First-principles data

According to PBEsol, B substituting for C (site 2 of 3) in Ti4W4C5 (R3m, rhombohedral) (site fraction 1/10) has an average DOS within approximately ±0.4 eV of the Fermi level of 0.448 states/eV per atom.